Simulation summary

With r2SCAN, we obtain for the (111) facet of half-Heusler ScNiSb (outermost layer Sb, subsurface Ni and, on the other side, outermost layer Sc, subsurface Ni) a mean surface energy γ of 1.76 J m⁻² and a half the trace of the mean surface stress tensor (tensile positive) of 0.9 N/m. With r2SCAN, we obtain for the (001) facet of NiSnTe (No. 31) (outermost layer half a layer of Ni, subsurface Te and, on the other side, outermost layer half a layer of Ni, subsurface Sn) a mean surface energy γ of 0.77 J m⁻² and a half the trace of the mean surface stress tensor (tensile positive) of 0.8 N/m. With r2SCAN, we obtain for the (10-10) facet of ZrIr3B4 (No. 176) (outermost layer Ir, subsurface ZrIr and, on the other side, outermost layer Ir, subsurface B) a mean surface energy γ of 2.11 J m⁻² and a half the trace of the mean surface stress tensor (tensile positive) of 3.3 N/m. With r2SCAN, we obtain for the (101) facet of CaAuSi (No. 44) (outermost layer half a layer of Ca, subsurface Ca and 2 Si and, on the other side, outermost layer half a layer of Ca, subsurface 2 Au) a mean surface energy γ of 1.19 J m⁻² and a half the trace of the mean surface stress tensor (tensile positive) of 0.1 N/m. With r2SCAN, we obtain for the (11-21) surface of Sm2Zn6Ge3 (P-62m) (ending in Zn over Ge and, on the other side, ending in 4 Zn over Zn) a mean surface energy γ of 1.01 J m⁻² and a half the trace of the mean surface stress tensor (tensile positive) of 1.0 N/m. With r2SCAN, we obtain for the (111) surface of La4MgIr (F-43m) (ending in 3 La over Mg, 3 La and 3 Ir and, on the other side, ending in 3 La over Mg3Ir) a mean surface energy γ of 0.82 J m⁻² and a half the trace of the mean surface stress tensor (tensile positive) of 0.7 N/m. With r2SCAN, we obtain for the (100) surface of Zn2SeS (P-4m2) (ending in ZnSe over ZnS and, on the other side, ending in ZnS over ZnSe) a mean surface energy γ of 0.47 J m⁻² and a half the trace of the mean surface stress tensor (tensile positive) of 0.3 N/m. Calculations on the (010) surface of Ca2ZrS4 (Pbam) (ending in S over Zr and, on the other side, ending in Ca over S) with r2SCAN yield a mean surface energy γ of 0.60 J m⁻², an occupied surface-state energy referenced to the valence band top of 0.19 eV and a half the trace of the mean surface stress tensor (tensile positive) of 0.2 N/m. Calculations on the (103) surface of Sc4CSb2 (I4/mmm) (ending in Sc over ScC and, on the other side, ending in Sb over Sc) with r2SCAN yield a mean surface energy γ of 1.20 J m⁻² and a half the trace of the mean surface stress tensor (tensile positive) of 0.8 N/m. With r2SCAN, we obtain for the (100) facet of TiTaGe2Sb2 (No. 99) (outermost layer TiGeSb, subsurface TaGeSb and, on the other side, outermost layer TaGeSb, subsurface TiGeSb) a mean surface energy γ of 1.44 J m⁻² and a half the trace of the mean surface stress tensor (tensile positive) of 1.3 N/m. With r2SCAN, we obtain for the (0001) facet of CaNiAs (No. 187) (outermost layer Ca, subsurface NiAs and, on the other side, outermost layer NiAs, subsurface Ca) a mean surface energy γ of 1.37 J m⁻² and a half the trace of the mean surface stress tensor (tensile positive) of -0.2 N/m. With r2SCAN, we obtain for the (110) facet of AgGaSeS (No. 24) (outermost layer S, subsurface AgGa and, on the other side, outermost layer Se, subsurface AgGa) a mean surface energy γ of 0.39 J m⁻² and a half the trace of the mean surface stress tensor (tensile positive) of 0.6 N/m. With r2SCAN+rVV10, we obtain for the (010) surface of HgCdTe2 (Pmn21) (ending in half a plane of HgTe over HgTe and, on the other side, ending in half a plane of HgTe over CdTe) a mean surface energy γ of 0.34 J m⁻² and a half the trace of the mean surface stress tensor (tensile positive) of 0.2 N/m. Calculations on the (100) facet of Ir3Si4 (No. 62) (outermost layer half a layer of Si, subsurface Si and 2 Ir and, on the other side, outermost layer half a layer of Si, subsurface Si and Ir) with r2SCAN yield a mean surface energy γ of 2.03 J m⁻² and a half the trace of the mean surface stress tensor (tensile positive) of 1.5 N/m. With r2SCAN, we obtain for the (0001) facet of ZrMn6Ge6 (No. 191) (outermost layer 2 Ge, subsurface Ge and, on the other side, outermost layer Ge, subsurface 3 Mn) a mean surface energy γ of 1.54 J m⁻² and a half the trace of the mean surface stress tensor (tensile positive) of 1.3 N/m. With r2SCAN, we obtain for the (20-1) facet of Mo2As3 (No. 12) (outermost layer half a layer of As, subsurface As and Mo) a mean surface energy γ of 1.49 J m⁻² and a half the trace of the mean surface stress tensor (tensile positive) of 1.9 N/m.